DFT results

r2SCAN+D4 gives MgLuNO [#51] a cell volume per atom of 13.5 Å³ per atom.
r²SCAN predicts that La₄AsTe₃ [#65] has a cell volume per atom of 33.1 Å³ per atom.